First-principles data

## BaBi<sub>2</sub>Cd<sub>2</sub>H<sub>2</sub>Sr (P4mm, No. 99), 1/1 SL
DFT (r2SCAN) results
onset of strong absorption (10 per μm): 1.794 eV
reflectance at 589 nm: 44.47 %
refractive index at 589 nm: 4.650
refractive index at 193 nm: 0.868
extinction coefficient at 193 nm: 1.680

## Ge₄SeSTe₂ (No. 6), superlattice, 1/1 stacking
r2SCAN+rVV10 results
onset of strong absorption (10 per μm): 1.026 eV
reflectance at 589 nm: 44.27 %
refractive index at 589 nm: 4.510
extinction coefficient at 589 nm: 1.419
refractive index at 193 nm: 0.981
extinction coefficient at 193 nm: 2.255

## AsB<sub>2</sub>P (P-4m2, No. 115), 3/3 SL
DFT (r2SCAN) results
onset of strong absorption (10 per μm): 3.626 eV
reflectance at 589 nm: 27.36 %
refractive index at 589 nm: 3.194
extinction coefficient at 589 nm: 0.004
refractive index at 193 nm: 3.303
extinction coefficient at 193 nm: 4.178

## BiNbO<sub>4</sub> (Cmc2<sub>1</sub>, No. 36)
M06 results
onset of strong absorption (10 per μm): 5.134 eV
reflectance at 589 nm: 15.64 %
refractive index at 589 nm: 2.308
extinction coefficient at 589 nm: 0.000
refractive index at 193 nm: 3.093
extinction coefficient at 193 nm: 1.330

## KNaPo (P4/nmm, No. 129)
DFT (PBEsol) results
onset of strong absorption (10 per μm): 2.515 eV
reflectance at 589 nm: 21.75 %
refractive index at 589 nm: 2.709
extinction coefficient at 589 nm: 0.302
refractive index at 193 nm: 0.862
extinction coefficient at 193 nm: 1.561

## Zn2Cd2S2SeTe (P-4), 2 + 2 superlattice
hybrid DFT (HSE06) results
onset of strong absorption (10 per μm): 3.536 eV
reflectance at 589 nm: 20.25 %
refractive index at 589 nm: 2.636
extinction coefficient at 589 nm: 0.029
refractive index at 193 nm: 2.576
extinction coefficient at 193 nm: 1.810

## CaMgN<sub>3</sub>P (Cm, No. 8), 1/1 SL
DFT (PBEsol) results
onset of strong absorption (10 per μm): 4.043 eV
reflectance at 589 nm: 15.41 %
refractive index at 589 nm: 2.293
extinction coefficient at 589 nm: 0.000
refractive index at 193 nm: 2.543
extinction coefficient at 193 nm: 1.137

## C<sub>2</sub>CuRb (P4/mmm, No. 123)
DFT (PBEsol) results
onset of strong absorption (10 per μm): 2.044 eV
refractive index at 193 nm: 1.655
extinction coefficient at 193 nm: 0.488

## KO<sub>2</sub>Rb (C2/m, No. 12), 2/2 SL
DFT (r2SCAN) results
onset of strong absorption (10 per μm): 3.642 eV
reflectance at 589 nm: 6.523 %
refractive index at 589 nm: 1.686
extinction coefficient at 589 nm: 0.000
refractive index at 193 nm: 1.854
extinction coefficient at 193 nm: 0.225

## GeHfO<sub>8</sub>Zr<sub>2</sub> (I-4, No. 82), 1/1 SL
DFT (r2SCAN) results
onset of strong absorption (10 per μm): 5.112 eV
reflectance at 589 nm: 14.03 %
refractive index at 589 nm: 2.197
extinction coefficient at 589 nm: 0.000
refractive index at 193 nm: 2.744
extinction coefficient at 193 nm: 0.903

## GeO<sub>4</sub>Ti (Cmmm, No. 65), 1/1 SL
DFT (PBEsol) results
onset of strong absorption (10 per μm): 3.223 eV
reflectance at 589 nm: 20.24 %
extinction coefficient at 589 nm: 0.085
refractive index at 193 nm: 2.288

## LiNaS<sub>4</sub>Sc<sub>2</sub> (P3m1, No. 156), 1/1 SL
DFT (PBEsol) results
onset of strong absorption (10 per μm): 2.405 eV
reflectance at 589 nm: 29.56 %
refractive index at 589 nm: 3.383
extinction coefficient at 589 nm: 0.007
refractive index at 193 nm: 1.684
extinction coefficient at 193 nm: 1.690